Q: What does PET-OMat-S (machine-learned potential) give for Pd2Ni [Immm, orthorhombic]?
A: The shear modulus (Hill average) is 51.93 GPa, the Young's modulus (Hill average) is 141.3 GPa, the Poisson's ratio (Hill average) is 0.360, the longitudinal speed of sound in a polycrystal is 4.698 km/s, the transverse speed of sound in a polycrystal is 2.195 km/s and the elastic Debye temperature is 305.7 K.

Q: What does MACE-MPA-0 (machine-learned potential) give for MgY5Sc4 [P4/mmm, tetragonal]?
A: The shear modulus (Hill average) is 21.88 GPa, the Young's modulus (Hill average) is 55.98 GPa, the elastic constant C11 is 72.32 GPa, the elastic constant C12 is 13.31 GPa, the elastic constant C13 is 38.37 GPa and the elastic constant C33 is 57.79 GPa.

Q: What does PBEsol give for Zn2InAsN4 [Pmn2_1, orthorhombic]?
A: The shear modulus (Hill average) is 75.31 GPa, the Young's modulus (Hill average) is 195.2 GPa, the highest zone-centre vibration of the computed cell is 742.0 cm⁻¹, the Poisson's ratio (Hill average) is 0.296, the longitudinal speed of sound in a polycrystal is 6.405 km/s and the transverse speed of sound in a polycrystal is 3.449 km/s.

Q: What does PET-MAD-S 1.6+D3(BJ) (machine-learned potential) give for Zn2HgS3 [P1, triclinic]?
A: The shear modulus (Hill average) is 29.56 GPa, the Young's modulus (Hill average) is 77.09 GPa, the highest zone-centre vibration of the computed cell is 361.0 cm⁻¹, the Poisson's ratio (Hill average) is 0.304, the longitudinal speed of sound in a polycrystal is 4.134 km/s and the transverse speed of sound in a polycrystal is 2.194 km/s.